Computed values

tetragonal hafnium orthosilicate (I41/amd), Mn_Hf center, charge -1, spin 2, about C2v symmetry, nucleus: Si with 4 O at 1.63 to 1.64 Å, 3.62 Å from the atom with the most spin, mean of 2 alike
functional: DFT-HSE06
Voronoi spin population of the atom: 0.003 electrons
atomic s spin population ρ_s (PAW sphere): 0.001 electrons
N_p↑ − N_p↓ in the atom's PAW sphere: 0.001 electrons
atomic d spin population ρ_d (PAW sphere): 0.001 electrons

the reaction Ru(acac)2(CO)2* → Ru(acac)(CO)2* + acac* on Ru(10-15) precovered with 5.9 O per nm², 1.69 nm² cell, acac: acetylacetonate
functional: RPBE//rev-vdW-DF2
remark: the layer rearranges into a higher form than its reference, and a lower one may exist; the search may have missed a lower arrangement of the layer; the clean surface was searched harder than the layer; DFT didn't follow the whole path; the clean surface's value is doubtful; it binds differently on the clean surface
difference in gas-referenced transition-state energy between the covered and clean surfaces (covered − clean): 2.45 eV

reaction SiHCl3* → SiCl3* + H* on Si-terminated PtSi(011) (axes b < a < c) precovered with 3.8 CH3 per nm², in-plane cell area 1.58 nm²
functional: harmonic transition-state theory on rev-vdW-DF2
remark: this method missed its lab check on clean surfaces' barriers; may be too fast, as any rise to the separated fragments isn't counted
log10 k_f(200 °C) in s⁻¹: 10.3
log10 k_f(300 °C) in s⁻¹: 10.6
log10 k_f(400 °C) in s⁻¹: 10.8
log₁₀ of the reaction probability per gas-surface collision at 300 °C, without blocking by the layer: -1.5

reaction NiCp(NO)* → Ni(Cp)* + NO* on Si-terminated NiSi2(111) precovered with 5.2 I per nm², in-plane cell area 1.15 nm²
functional: harmonic transition-state theory on rev-vdW-DF2
remark: this method missed its lab check on clean surfaces' barriers; may be too fast, as any rise to the separated fragments isn't counted
log₁₀ of the reaction probability per gas-surface collision at 300 °C, without blocking by the layer: -2.9

La,Mo-codoped polar orthorhombic ZrO2 (Pca2₁) with 12.5% La and 6.25% Mo on the cation sites, cell relaxed to zero stress, single Zr26La4Mo2O64 SQS, all units switched together via the tetragonal structure
functional: DFT-r2SCAN
remark: not checked against measurements; probably an upper bound; the tetragonal structure is distorted
polarisation switching barrier: 4.3 meV per formula unit

Ru(acac)3 adsorbed on Al-terminated RuAl(100) precovered with 2.5 CH3 per nm², 1.61 nm² cell, acac: acetylacetonate
functional: rev-vdW-DF2
sum of net atomic Bader charges over the adsorbate: -2.43 e
ΔΦ_ads: -0.61 eV
highest-frequency harmonic mode of the adsorbate: 3108 cm-1

a-GaZnO (Ga:Zn = 5:1), O atom (of a hydroxyl; neighbours Ga at 1.92 Å (which has 5 O), Ga at 1.95 Å (4 O); H at 0.989 Å; 0.99 Å from the defect) at interstitial H (charge +1; as a hydroxyl; nearest metals Ga at 2.4 Å, Ga at 2.4 Å, Ga at 2.4 Å, Ga at 2.5 Å and Ga at 2.9 Å)
functional: r²SCAN with half a core hole
remark: such values missed their lab check; a learned potential made the glass
oxygen K-edge absorption threshold shift ΔE relative to the same atom in the absence of the defect: 1.94 eV
O K-edge XAS spectral centroid relative to that of the same atom in the absence of the defect: 1.10 eV

AlF* + H* → Al* + HF* on the Pt(111) surface
functional: RPBE//rev-vdW-DF2
remark: this method puts whole depositions too far uphill
reaction energy for separately adsorbed reactants and products: 2.28 eV

β-Ga2O3 (C2/m), C on O's site next to a vacancy of O, on the O site with 4 Ga neighbours at a mean 2.01 Å and the O site with 3 Ga neighbours at a mean 1.87 Å, net spin 0 μB at charge +2 and 1 μB at charge +1, in a metastable form at charge +1
functional: HISS
remark: one charge is never the lowest (negative U); from an extrapolated curve; such values missed their lab check
lattice relaxation energy in charge state +1, starting from the relaxed structure of charge state +2: 1.77 eV

hydroxylated m-HfO2(001) slab carrying 7.6 bridging OH groups per square nanometre, reaction O-H* + O-Mg(C5H5)* → (O)2Mg* + CpH (later ligand exchange; following O-H* + MgCp2 → O-Mg(C5H5)* + CpH; the grafted Mg is bonded to two O and one OH of the surface), in-plane supercell area of 1.06 nm²
functional: transition-state theory on HSE06-D3(BJ)//r²SCAN+rVV10
remark: r2SCAN+rVV10 missed its lab check on barriers; the products lie above the transition state
log_10 of the elementary rate constant k in s⁻¹ for passage over the barrier at T = 100 °C: -5.6
log_10 of the elementary rate constant k in s⁻¹ for passage over the barrier at T = 200 °C: -1.7
log_10 of the elementary rate constant k in s⁻¹ for passage over the barrier at T = 300 °C: 0.7
log_10 of the elementary rate constant k in s⁻¹ for passage over the barrier at T = 400 °C: 2.5

SOCl2 adsorbed on the Ir(111)(2×2)-O surface with O in fcc hollows at 1/4 ML, molecular adsorbate, areal density 0.98 nm⁻²
functional: r²SCAN+rVV10 in VASP
remark: not checked against measurements; at best metastable, as a reacted form is lower in r2SCAN+rVV10
adsorption energy E_ads (negative = exothermic): -1.39 eV

BN (F-43m), interstitial Sb, in the lowest form on its migration path
functional: DFT-HSE06
remark: a rival form or path lies close; not checked against measurements
relaxation volume ΔV_rel of the -1 charge state, Fermi energy at the valence band edge: 28.9 Å^3
trace of the relaxation volume tensor for q = -1, E_F at the CBM: 28.4 Å^3

hexagonal vanadium disilicide (P6222), carbon trapped by the vanadium vacancy
functional: DFT-r2SCAN
remark: not checked against measurements
base-10 logarithm of the number of vacancies per host atom needed to bind half of the carbon atoms at 100 °C: -13.3
base-10 logarithm of the number of vacancies per host atom needed to bind half of the carbon atoms at 400 °C: -7.8
base-10 logarithm of the number of vacancies per host atom needed to bind half of the carbon atoms at 800 °C: -5.3

HfF4 (100) with one HfF4 unit added, ligand transfer F* + Hacac → acac* + HF, which hands acac to the added Hf atom (originally bonded to 6 F), surface area of 1.52 nm² per cell
functional: ωB97M-V//r²SCAN+rVV10
remark: not checked against measurements
reactant adsorption energy before reaction (negative means binding): -2.19 eV
overall reaction energy, separated reactants to separated products: -0.89 eV
reaction energy to the adsorbed products, referenced to the separated reactants, excluding desorption: -1.38 eV
energy to desorb the gaseous product: 0.49 eV
energy of the separated products relative to the separated reactants, in the most stable surface configuration found: -1.12 eV

aqueous cleavage of the Ge-Ge bond of Ge(OGeH3)3-GeH3 (a cluster model of germanium under its native oxide) by F⁻, 3 extra explicit H2O, [etchant] = 1 M, associative pathway
functional: r²SCAN-D4/SMD//B3LYP-D4
remark: this method missed its lab check; no saddle was found, so a constrained structure stands in for it
Gibbs free energy ΔG at 25 °C of the second transition state, in which the Ge–Ge bond breaks, referenced to infinitely separated reactants: 133.0 kJ/mol

Ir_n (n = 5) on a fluorinated α-Al2O3(0001) slab with 15.3 bridging F per nm², without surface reaction
functional: DFT-PBEsol
remark: the same calculation in r2SCAN+rVV10 missed its lab check; the flat form isn't level
E(heaped or upright) − E(flat-lying): -0.26 eV

V_O + NH complex near the a-La2O3/a-SiO2 interface, at a depth of 0.5 Å in amorphous La2O3 from interface 1
functional: TASK
remark: one site in one model; a metastable level in HSE06; the glass itself may hold the carrier; the passivant doesn't stay bonded at the defect; its depth differs with its charge; the same calculation in HSE06 missed its lab check
ε(+2/+1) − E_VBM, a-La2O3: 0.89 eV

rock-salt magnesia, N_O-Al_Mg, charge +1, spin 1/2, about C2v symmetry, nucleus: O with 6 Mg at 2.09 to 2.11 Å, 3.06 Å from the atom with the most spin, mean of 4 alike
functional: DFT-HSE06
principal component of A(¹⁷O) with the smallest absolute value: 0.95 MHz
¹⁷O principal hyperfine coupling constant (middle by magnitude): 0.97 MHz
¹⁷O A-tensor eigenvalue of largest magnitude: -2.86 MHz
A_iso^core(¹⁷O): 0.80 MHz

interfacial Pt in the Cu(111)/N-TaN(0001) coincidence interface (N-terminated TaN, WC structure type), area per solute 0.66 nm², supercell with 4:3 surface cells, rotation angle 30°, in-plane strains in TaN of -0.6% and -0.6%
functional: DFT-r2SCAN
remark: this method missed its lab check; an idealized interface, with no sites tried inside the TaN; the fracture surfaces are metastable; the host has moments that may be an artifact
ΔW_sep per solute atom (Rice-Wang), solute on the TaN fracture surface, negative for embrittlement: 2.09 eV
change in work of separation per unit area, solute on the TaN fracture surface: 0.50 J/m2

pristine InP(110) surface, etch step *InF + HF(g) → *InF-F + H (on 1 P), where F is shared with In (HF splitting its H-F bond; once the site has reacted with 1 HF), surface area of 1.47 nm² per cell
functional: transition-state theory on RPBE//r²SCAN+rVV10
remark: not checked against measurements; a barrierless path may exist; a higher saddle may lie on the way; a lower path may exist
common logarithm of the reaction frequency per free site in s⁻¹ at 600 °C, gas supplied at 1 Torr: 3.8
log10 of the surface reaction rate constant in s⁻¹ at 25 °C, from the adsorbed state: 4.7
log10 of the surface reaction rate constant in s⁻¹ at 250 °C, from the adsorbed state: 8.5
log10 of the surface reaction rate constant in s⁻¹ at 600 °C, from the adsorbed state: 10.6

cubic silicon (Fd-3m), Pt on an interstitial site at the Shockley partial with a 30° angle between Burgers vector and dislocation line, Burgers vector 1/6⟨112⟩, line along ⟨110⟩, glide plane (111), core structure: glide set, with its core atoms paired along the line, one defect per 15.4 Å of line
functional: DFT-r2SCAN
remark: this method missed its lab check
defect–dislocation interaction energy at defect charge q = 0, with attraction counted as positive: 1.23 eV

wurtzite AlN co-doped with Ca (16.7% of cation sites) and Ti (16.7% of cation sites), (0001) film, +1% biaxial strain, Al32Ca8Ti8N48 SQS cell, homogeneous polarization switching via the h-BN-like structure
functional: HSE06 on r²SCAN+rVV10 geometries
theoretical bandgap (at the transition state): 1.5 eV

a-InGaO (In:Ga = 3:1), O atom (bonded to 4 In; 3.19 Å from the defect) at an O vacancy holding one H (charge -1; as H on metal; the missing O was bonded to 4 In; nearest metals In at 1.7 Å, In at 2.3 Å, In at 2.4 Å, In at 2.7 Å and In at 3.2 Å)
functional: DFT-r2SCAN
remark: not checked against measurements; a learned potential made the glass; it may ionize in a larger cell; metals trap two of the electrons, and in HSE06 such forms are almost never as stable as charge +1; without the cell's charged background, about 0.2 eV higher per unit of positive charge; with the core hole its sign may differ
initial-state ΔBE(O 1s) vs. the O mean in the defect-free film: 0.06 eV
initial-state O 1s core-level binding energy shift relative to the same atom in the defect-free structure: 0.06 eV

gaseous S(OH)(OiPr), name: hydroxo(isopropoxo)sulfur
functional: binary-encounter-Bethe (BEB) theory on G0W0 levels//ωB97X-D3(BJ)
remark: not checked against measurements
total electron-impact ionization cross section at 70 eV: 15.8 Å²
total electron-impact ionization cross section at 100 eV: 15.5 Å²
total electron-impact ionization cross section at 200 eV: 12.5 Å²
total electron-impact ionization cross section at 500 eV: 7.44 Å²
total electron-impact ionization cross section at 1000 eV: 4.53 Å²